First-principles data

| Compound | Symmetry | Case | Functional | Remark | Result | lab value |
|---|---|---|---|---|---|---|
| WZn3 | Pm-3m, No. 221 | - | DFT (LDA) | - | near-Fermi-level density of states (DOS, window half-width ≈ 0.2 eV) 0.234 states/eV per atom; mean Fermi speed 5.710 10⁵ m/s | - |
| Sr2RuSnO6 | P4/mmm, No. 123 | - | DFT-PBE | not the ground state | near-Fermi-level density of states (DOS, window half-width ≈ 0.2 eV) 0.300 states/eV per atom; maximum local spin moment 1.316 Bohr magnetons | - |
| PtAuCuAl | Pmmm | at 9 GPa | DFT-r2SCAN | - | near-Fermi-level density of states (DOS, window half-width ≈ 0.2 eV) 0.324 states/eV per atom | - |
| dhcp aluminum | - | - | DFT-PBEsol | - | near-Fermi-level density of states (DOS, window half-width ≈ 0.2 eV) 0.409 states/eV per atom; mean Fermi speed 12.68 10⁵ m/s; Hill-averaged shear modulus GH 28.67 GPa; E_Hill 76.81 GPa; elastic constant C11 127.6 GPa; elastic constant C12 61.82 GPa | Al (Fm-3m): Young's modulus 68 GPa (wrought/cast); Al (fcc, Fm-3m): shear modulus 25 GPa (298 K) |
| YInN2 | P4/mmm, No. 123 | uniaxial strain ∥ [110]: -2% | DFT-PBE | doubtful | near-Fermi-level density of states (DOS, window half-width ≈ 0.2 eV) 0.027 states/eV per atom | - |
| Ruddlesden-Popper Ba2RuO4 | - | - | DFT-PBEsol | - | near-Fermi-level density of states (DOS, window half-width ≈ 0.2 eV) 0.568 states/eV per atom | - |
| SnH | P42/mmc, No. 131 | - | DFT-PBEsol | - | near-Fermi-level density of states (DOS, window half-width ≈ 0.2 eV) 0.294 states/eV per atom; mean Fermi speed 12.24 10⁵ m/s | - |
| Hf2CrN3 | P-3m1, No. 164 | under biaxial strain of +4.5% in the (0001) plane, other dimensions fixed | PBE+rVV10L | - | near-Fermi-level density of states (DOS, window half-width ≈ 0.2 eV) 0.417 states/eV per atom; degree of spin polarisation around EF -0.60 %; maximum local spin moment 1.950 Bohr magnetons; E_strained − E_unstrained 78.02 meV atom⁻¹; average in-plane stress (σxx + σyy)/2 (tensile > 0) 23.83 GPa | - |
| TaSi3C4 | Cm, No. 8 | +1% (100) biaxial strain | AM05 | - | near-Fermi-level density of states (DOS, window half-width ≈ 0.2 eV) 0.202 states/eV per atom | - |
| NbTi3Si4 | Pmmm, No. 47 | +2.4% (001) biaxial strain | DFT-PBE | - | near-Fermi-level density of states (DOS, window half-width ≈ 0.2 eV) 0.611 states/eV per atom | - |
| nickel monoaluminide (NiAl) | R-3m, No. 166 | +3% (0001) biaxial strain | DFT-PBE | - | near-Fermi-level density of states (DOS, window half-width ≈ 0.2 eV) 0.404 states/eV per atom; mean Fermi speed 6.439 10⁵ m/s; E_strained − E_unstrained 18.59 meV atom⁻¹; average in-plane stress (σxx + σyy)/2 (tensile > 0) 7.148 GPa | - |
| MnFe3N | P4/mmm, No. 123 | - | DFT-r2SCAN | - | near-Fermi-level density of states (DOS, window half-width ≈ 0.2 eV) 0.715 states/eV per atom; degree of spin polarisation around EF -58.86 %; maximum local spin moment 3.011 Bohr magnetons | - |
| Mg7Al | P-6m2, No. 187 | - | DFT-PBEsol | - | near-Fermi-level density of states (DOS, window half-width ≈ 0.2 eV) 0.413 states/eV per atom | - |
| CrCoBr4 | Cmmm, No. 65 | - | DFT-r2SCAN | - | near-Fermi-level density of states (DOS, window half-width ≈ 0.2 eV) 0.676 states/eV per atom; degree of spin polarisation around EF 100 %; maximum local spin moment 3.292 Bohr magnetons | - |
| WNi2Al | Fm-3m, No. 225 | external pressure of 8 GPa | DFT-PBEsol | - | near-Fermi-level density of states (DOS, window half-width ≈ 0.2 eV) 0.626 states/eV per atom | - |
| SrMgCuAs2 | P3m1, No. 156 | - | DFT-PBEsol | - | near-Fermi-level density of states (DOS, window half-width ≈ 0.2 eV) 0.461 states/eV per atom | - |
| MoN | P63/mmc | +3% biaxial strain in the (0001) plane, other dimensions held | DFT (LDA) | - | near-Fermi-level density of states (DOS, window half-width ≈ 0.2 eV) 0.441 states/eV per atom | - |
| BaAg2Ga | R-3m, No. 166 | - | DFT-PBE | - | near-Fermi-level density of states (DOS, window half-width ≈ 0.2 eV) 0.554 states/eV per atom; mean Fermi speed 5.630 10⁵ m/s | - |
| cubic SrRuO3 | Pm-3m | - | DFT (LDA) | not the ground state | near-Fermi-level density of states (DOS, window half-width ≈ 0.2 eV) 0.753 states/eV per atom; degree of spin polarisation around EF 12.14 % | - |
| AuCuSn2 | Pnnm, No. 58 | +3% (100) biaxial strain | DFT (LDA) | - | near-Fermi-level density of states (DOS, window half-width ≈ 0.2 eV) 0.361 states/eV per atom | - |
| hcp magnesium | P63/mmc, No. 194 | +2% (0001) biaxial strain | DFT-PBEsol | - | near-Fermi-level density of states (DOS, window half-width ≈ 0.2 eV) 0.419 states/eV per atom; mean Fermi speed 10.04 10⁵ m/s; E_strained − E_unstrained 4.126 meV atom⁻¹; average in-plane stress (σxx + σyy)/2 (tensile > 0) 1.527 GPa | - |
| HfTaSi4 | F222, No. 22 | - | SCAN | - | near-Fermi-level density of states (DOS, window half-width ≈ 0.2 eV) 0.204 states/eV per atom | - |
| CaZrCd4Sb4 | P2/m, No. 10 | under biaxial strain of -1.5% in the (001) plane, other dimensions fixed | DFT-PBEsol | doubtful | near-Fermi-level density of states (DOS, window half-width ≈ 0.2 eV) 0.356 states/eV per atom | - |
| InGa2SbBi2 | P3m1 | +1.5% biaxial strain in the (0001) plane | DFT-PBEsol | - | near-Fermi-level density of states (DOS, window half-width ≈ 0.2 eV) 0.079 states/eV per atom; E_strained − E_unstrained 3.834 meV atom⁻¹; average in-plane stress (σxx + σyy)/2 (tensile > 0) 1.248 GPa | - |
| Nb2CN | R-3m, No. 166 | +3.6% (0001) biaxial strain | DFT (LDA) | - | near-Fermi-level density of states (DOS, window half-width ≈ 0.2 eV) 0.448 states/eV per atom; E_strained − E_unstrained 42.48 meV atom⁻¹; average in-plane stress (σxx + σyy)/2 (tensile > 0) 17.80 GPa | - |
| tungsten carbide (WC) | Cmcm, No. 63 | - | AM05 | - | near-Fermi-level density of states (DOS, window half-width ≈ 0.2 eV) 0.423 states/eV per atom; mean Fermi speed 7.145 10⁵ m/s | - |
| TiCoCu2 | P4mm | - | DFT-r2SCAN | doubtful | near-Fermi-level density of states (DOS, window half-width ≈ 0.2 eV) 0.537 states/eV per atom | - |
| fluorite-type Al2Cu | Fm-3m, No. 225 | +1% (111) biaxial strain | DFT (LDA) | - | near-Fermi-level density of states (DOS, window half-width ≈ 0.2 eV) 0.275 states/eV per atom; mean Fermi speed 11.51 10⁵ m/s; E_strained − E_unstrained 1.982 meV atom⁻¹; average in-plane stress (σxx + σyy)/2 (tensile > 0) 2.202 GPa | - |
| niobium ditelluride (NbTe2) | - | ultrathin sheet | DFT-r2SCAN | - | near-Fermi-level density of states (DOS, window half-width ≈ 0.2 eV) 0.992 states/eV per atom | - |
| YFe2Si2 | I4/mmm | - | WC | - | near-Fermi-level density of states (DOS, window half-width ≈ 0.2 eV) 0.920 states/eV per atom | - |
| LiNiOS | R3m, No. 160 | external pressure of 8 GPa | DFT-PBE | - | near-Fermi-level density of states (DOS, window half-width ≈ 0.2 eV) 0.563 states/eV per atom; mean Fermi speed 2.804 10⁵ m/s | - |
| Ni2GeSi | Pmc21, No. 26 | +3% (001) biaxial strain | DFT (LDA) | - | near-Fermi-level density of states (DOS, window half-width ≈ 0.2 eV) 0.325 states/eV per atom; E_strained − E_unstrained 17.16 meV atom⁻¹; average in-plane stress (σxx + σyy)/2 (tensile > 0) 6.968 GPa | - |